DFT results

A neutral Ir-on-Zn antisite in Mg2Ir5ZnB2 [P4/mbm] (40-atom cell) was studied in r2SCAN, where its density of states within about 0.4 eV of the Fermi level equals 0.375 states/eV per atom.

A neutral vacancy on the gold sublattice in Ta3Au [P4/mmm] (32-site supercell) was studied in OFR2, where its density of states within about 0.4 eV of the Fermi level equals 0.892 states/eV per atom.

Manganese substituting for nickel (next to 5 Co, 2 Fe and 5 Ni) in Fe2Co3Ni4 [C2/m] (site fraction 1/16) was studied in HSE06, where its density of states within about 0.4 eV of the Fermi level equals 0.260 states/eV per atom, its spin polarisation near the Fermi level equals -27.27 %, its net spin moment of the cell equals 62.89 μB and its largest spin moment on one atom equals 3.762 μB.

SrMgTiPt2 [I-4m2] was studied in OFR2, where its density of states within about 0.4 eV of the Fermi level equals 0.870 states/eV per atom.

Within GAM, La3SnO3 [C2/m] (remark: doubtful: the average over energy may be far from the value at the Fermi level itself, and can even change the other way) is found to have a density of states within about 0.4 eV of the Fermi level of 0.266 states/eV per atom.

Within PBEsol, Mn2CrGeS6 [R3] is found to have a density of states within about 0.4 eV of the Fermi level of 0.550 states/eV per atom, a spin polarisation near the Fermi level of -63.62 % and a largest spin moment on one atom of 2.403 μB.

Within r2SCAN, a neutral barium self-interstitial in Ba2CaTaO6 [C2/m] (30-site supercell) is found to have a density of states within about 0.4 eV of the Fermi level of 0.528 states/eV per atom.

Zirconium substituting for yttrium in YMnNi4 [F-43m] (site fraction 1/4) was studied in r²SCAN+rVV10, where its density of states within about 0.4 eV of the Fermi level equals 0.712 states/eV per atom, its spin polarisation near the Fermi level equals -46.11 %, its net spin moment of the cell equals 21.7 μB and its largest spin moment on one atom equals 4.153 μB.

Within HSE06, NbSnPb [Cc] is found to have a density of states within about 0.4 eV of the Fermi level of 0.424 states/eV per atom and an energy of mixing from NbSn2 and NbPb2 in the Fddd structure of 8.423 meV/atom.

Within r²SCAN+SOC, a neutral vacancy on the calcium sublattice (site 2 of 3) in SrCa3Au4 [P4/mmm] (32-site supercell) is found to have a density of states within about 0.4 eV of the Fermi level of 0.562 states/eV per atom.

Bismuth substituting for selenium (next to 1 Sn and 2 Ta) in a sheet of TaSnSSe3 (x_Bi = 16.7%) was studied in HSE06, where its density of states within about 0.4 eV of the Fermi level equals 0.208 states/eV per atom.

YRhPdIn [F-43m] was studied in r2SCAN, where its density of states within about 0.4 eV of the Fermi level equals 0.595 states/eV per atom.